{"formula": "a shorted capacitor of wurtzite Al0.67Sc0.33N (0001) between Ti-ended TiN(111) electrodes", "case": "8 cation planes thick, ordered alloy with zigzag chains of the rarer cation, rock-salt TiN strained to fit the film, abrupt single-domain model, polarized from bottom to top, with one N vacancy in the layer of cation plane 2 from the bottom, one per 55 Å², neutral cell", "xc": "PBEsol on r²SCAN+rVV10 geometries", "remark": "not checked against measurements; the electrode is strained by up to 5.6%", "VFE (uncorrected, relative to N2 at 0 K) [eV]": 4.47}
{"formula": "short-circuited Pt/o-Hf0.5Zr0.5O2/Pt heterostructure (polar Pca2_1 phase, all layers (111)-oriented)", "case": "6 cation planes thick, ordered alloy, fcc Pt strained to fit the film, abrupt single-domain model, polarization counted from cubic fluorite, polarized from bottom to top, with one O vacancy just above cation plane 5 from the bottom (by its place in the cubic fluorite), on a site that is threefold in the bulk, one per 45 Å², neutral cell", "xc": "PBEsol on r²SCAN+rVV10 geometries", "remark": "not checked against measurements; an electrode reconstructed; the vacancy moved to another sort of site, and these values are for that one", "VFE (uncorrected, relative to O2 at 0 K) [eV]": 2.98}
{"formula": "wurtzite AlN(0001) thin film sandwiched between WSi2(110) electrodes under short-circuit conditions", "case": "8 cation planes thick, tetragonal WSi2 strained to fit the film, abrupt single-domain model, polarized from bottom to top, with one N vacancy in the outermost layer at the top interface, one per 75 Å², neutral cell", "xc": "RPBE on r²SCAN+rVV10 geometries", "remark": "not checked against measurements; an electrode reconstructed", "VFE (uncorrected, relative to N2 at 0 K) [eV]": 2.53}
{"formula": "a shorted capacitor of polar (Pca21) Hf0.5Zr0.5O2 (001) between Ti-ended TiN(111) electrodes", "case": "8 cation planes thick, ordered alloy, rock-salt TiN strained to fit the film, abrupt single-domain model, polarization counted from cubic fluorite, polarized from bottom to top, with one O vacancy between cation planes 2 and 3 from the bottom, on a site that is threefold in the bulk, one per 79 Å², neutral cell", "xc": "RPBE on r²SCAN+rVV10 geometries", "remark": "not checked against measurements; the film became distorted at an interface", "VFE (uncorrected, relative to O2 at 0 K) [eV]": 5.75}
{"formula": "wurtzite AlN(0001) capacitor with short-circuited W(110) electrodes", "case": "8 cation planes thick, bcc W strained to fit the film, abrupt single-domain model, polarized from bottom to top, with one N vacancy in the layer of cation plane 5 from the bottom, one per 42 Å², neutral cell", "xc": "PBEsol on r²SCAN+rVV10 geometries", "remark": "not checked against measurements", "VFE (uncorrected, relative to N2 at 0 K) [eV]": 5.35}
{"formula": "wurtzite AlN(0001) capacitor with short-circuited Al(111) electrodes", "case": "8 cation planes thick, fcc Al strained to fit the film, abrupt single-domain model, polarized from bottom to top, with one N vacancy in the layer of cation plane 3 from the bottom, one per 58 Å², neutral cell", "xc": "PBEsol on r²SCAN+rVV10 geometries", "remark": "not checked against measurements; an electrode reconstructed", "VFE (uncorrected, relative to N2 at 0 K) [eV]": 5.13}